Calculated properties

Q: What does MACE-MPA-0 (machine-learned potential) give for intermetallic ZrNi₅ in Cmmm (remark: without LO-TO splitting)?
A: The ω_max(Γ) is 243 cm⁻¹.

Q: What does r²SCAN give for the magnesium mercury telluride MgHgTe₂ in Amm2?
A: The enthalpy of formation is -0.6 eV atom⁻¹.

Q: What does PET-OMat-S (machine-learned potential) give for intermetallic TiNbV₄ in F4̄3m (remark: without LO-TO splitting)?
A: The ω_max(Γ) is 321 cm⁻¹.

Q: What does GGA-PBEsol give for Hf2CuH2 in I4/mmm (remark: without LO-TO splitting)?
A: The ω_max(Γ) is 1210 cm⁻¹.

Task: estimate the HSE06 result for intermetallic Mo₂AlRh in Cmmm.
Answer: calculated VBM–CBM gap 0.0 eV

Q: What does r²SCAN give for Cu1 Ga1 S1 Te1 in I2₁2₁2₁?
A: The density ρ is 5.348 g cm⁻³, the mean NN distance is 2.397 Å, the cell parameter a is 5.654 Å, the cell length b is 5.713 Å, the c lattice constant is 11.26 Å and the mean distance between the gallium site and the 4 closest atoms is 2.474 Å.

Task: estimate the LDA result for Na2PbI4 in Cmmm (-2.4% biaxial strain in the (001) plane).
Answer: volume 34 Å3/atom

Q: What does r²SCAN give for CuAl7 in P-1 (on the lattice of AgAl7)?
A: The density of states N(E) averaged over approximately EF ± 0.2 eV is 0.342 states/eV per atom.

Q: What does GGA-PBEsol give for the strontium copper silver arsenide Sr₃CuAg₂As₃ in R32?
A: The wavenumber of the lowest-lying optical phonon at the Brillouin zone centre (negative if imaginary) is 69.39 cm⁻¹.

Task: estimate the MACE-MPA-0 (machine-learned potential) result for K4GaI5 in I4 (remark: without LO-TO splitting).
Answer: ω_max(Γ) 106 cm⁻¹

Task: estimate the EAM (force field) result for Fe3NiCo2 in Cmmm (remark: doubtful: it relaxed to a cell whose proportions differ from the given one's by over 8%).
Answer: wavenumber of the lowest-lying optical phonon at the Brillouin zone centre (negative if imaginary) 62.56 cm⁻¹

Q: What does LDA give for intermetallic Mn₃Pt in P6₃/mmc (remark: doubtful: it includes the strain energy of another functional's geometry)?
A: The enthalpy of formation is -0.2 eV atom⁻¹.

Task: estimate the r²SCAN result for AlB4N5 in R3m (+1% biaxial strain in the (0001) plane).
Answer: wavenumber of the lowest-lying optical phonon at the Brillouin zone centre (negative if imaginary) 184.7 cm⁻¹, orientation-averaged phonon thermal conductivity at 300 K 160.7 W/mK, phonon thermal conductivity perpendicular to the c-axis at 300 K 205.9 W/mK and mean κ_lat of the monoisotopic crystal at T = 300 K 191.5 W/mK

Q: What does r²SCAN give for Cd3 Se5 Sn3 Te1 in P3m1?
A: The enthalpy of formation is -0.4 eV atom⁻¹.

Q: What does HSE12s give for Y2MgAl in P4/mmm (on the lattice of Y2ZnAl)?
A: The calculated VBM–CBM gap is 0.0 eV.

Q: What does GGA-PBEsol give for Cu1 Li1 Na1 P1 S4 in I4̄?
A: The conduction-band effective mass is 1.33 mₑ.

Task: estimate the AFQMC result for MgTe in C2/m.
Answer: atomisation energy per atom 2.974 eV atom⁻¹
As measured, MgTe (phase not stated) has a cohesive energy of 2.86 eV per atom (heats of formation).

Q: What does r²SCAN give for WPt2Cu in P4/mmm (+0.75% biaxial strain in the (100) plane)?
A: The wavenumber of the lowest-lying optical phonon at the Brillouin zone centre (negative if imaginary) is 95.70 cm⁻¹.

Task: estimate the r²SCAN result for the yttrium indium carbide Y₂InC in R3̄m.
Answer: enthalpy of formation -0.6 eV atom⁻¹

Q: What does r²SCAN give for intermetallic LaRh₂Zn₃ in P6/mmm (ε_[11̄00] = +2%, uniaxial)?
A: The density of states N(E) averaged over approximately EF ± 0.2 eV is 0.471 states/eV per atom, the E(ε) − E(0) is 1.513 meV atom⁻¹ and the axial stress under uniaxial loading (tensile positive) is 1.460 GPa.

Task: estimate the LDA result for C6 Ge1 Si5 in C222.
Answer: enthalpy of formation -0.2 eV atom⁻¹

Q: What does rev-vdW-DF2 give for body-centered cubic tellurium(VI) fluoride (remark: doubtful: two programs disagree under rev-vdW-DF2)?
A: The calculated minimum direct band gap is 3.278 eV.

Task: estimate the HSE06 result for intermetallic TaPt in P4/nmm ((100) in-plane biaxial strain of -3%).
Answer: density of states N(E) averaged over approximately EF ± 0.2 eV 0.371 states/eV per atom, Fermi-surface average of vF 6.664 10⁵ m/s, E(ε) − E(0) 24.74 meV atom⁻¹ and average in-plane stress (tensile positive) -8.038 GPa

Task: estimate the HSE06 result for the strontium nickel fluoride SrNiF₆ in R3̄m.
Answer: calculated minimum direct band gap 4.104 eV